Task: estimate the rev-vdW-DF2//r²SCAN+rVV10 result for the reaction O-H* + MoO2Cl2 → O-MoO2Cl* + HCl (first ligand exchange) on Si(111), with one OH on each top Si atom (1.15 nm² cell) (remark: not checked against measurements).
Answer: energy of adsorption before reaction, with negative values for bound states -0.84 eV, overall reaction energy, from separated reactants to separated products -0.38 eV, E_rxn with the gaseous product still adsorbed, relative to the separated reactants -0.70 eV and ΔE_des of the gaseous product 0.32 eV

Task: estimate the DFT (PBEsol) result for O on N's site in a stack of amorphous HfO2 between TiN(001) electrodes with 5.2 more O per nm² (4.3 Å inside the electrode from interface 1, at a site bonded to 6 Ti, 8.6×10¹³ per cm²) (remark: one site in one model).
Answer: net atomic charge of O from Bader analysis -1.41 e